Computed values

[DFT (PBE)] CdZn2Te2Se in P3m1: CdZn2Se3–CdZn2Te3 mixing energy (P3m1 endmembers as reference) = 27.99 meV atom⁻¹